formula, space group, system, method, remark, result
WO3, Pm-3m, -0.8% uniaxial strain along [001], LDA, without LO-TO splitting, top optical phonon 639 cm-1
TaTiGe₂, Pmm2, -, MACE-MPA-0 (machine-learned potential), -, volume 16.4 Å³/atom
HgCd₅Te₆, P3m1, -, Stillinger-Weber (force field), -, volume 33.9 Å³/atom
Al2PAs, R3m, -, PBE, -, mean electron mass 0.33 m_e
Co₉Ta₂Ti, P4/mmm, P = 2.5 GPa, PET-OMat-S (machine-learned potential), -, volume 11.7 Å³/atom
PrCd₃, R3̄m, "(0001) plane strained biaxially by +2%, remaining dimensions unchanged", PBE, -, largest spin moment on one atom 2.189 μB
Hg₃CdS₂Se₂, P3m1, -, PET-OMAD-S (machine-learned potential), -, bulk modulus 54 GPa
NbHf₂LuO₈, Cmm2, same cell size and shape as TiHf₂NbO₈, PBE, -, theoretical band gap 2.92 eV
WMoSe4, -, "sheet, +2.4% uniaxial strain in its plane, at right angles to a shortest lattice vector", LAK, -, ionization energy 5.39 eV
FeBaSTe, Pmm2, -, PET-OMat-S (machine-learned potential), doubtful: it relaxed to a cell whose proportions differ from the given one's by over 8%, volume 28.1 Å³/atom
AuCu9Ga2, P3m1, -, SevenNet-l3i5 (machine-learned potential), -, lowest optical phonon at the zone centre (negative if imaginary) 20.12 cm⁻¹
BiSbSeTe₂, -, 2D form, PBE0@PBE, "doubtful: the step to a band edge, which was taken from another method's bands, may not hold here", theoretical band gap 1.63 eV